Crystal	System	Method	Distance between the Cu-Cu neighbours that the load stretches most (at the highest stress) [Å]	Radius of the largest void, to the nearest nucleus (at the highest stress) [Å]	Largest lateral slip between neighbouring atoms (at the highest stress) [Å]
the Σ3 (111)[1-10] symmetric tilt grain boundary in fcc Cu	pulled along its normal at 0 K with the lateral lattice held, 12-site bicrystal 2.5 Å across at its narrowest with boundaries 12 Å apart, 450 eV cutoff, strain counted from the clean bicrystal's length	r2SCAN meta-GGA	2.92	1.9	0.0